Calculated properties

[r2SCAN+rVV10] F replacing one Se atom in isolated 1L puckered SnSe (remark: one charge is never the lowest in HSE06 (negative U); such values missed their lab check): trap level E_t − E_v (+/0) = 1.03 eV, trap depth E_c − E_t (+/0) = 0.36 eV, ε(+1/0) vs. vacuum = -3.63 eV, trap level E_t − E_v (0/-) = 0.86 eV, trap depth E_c − E_t (0/-) = 0.53 eV, ε(0/-1) vs. vacuum = -3.80 eV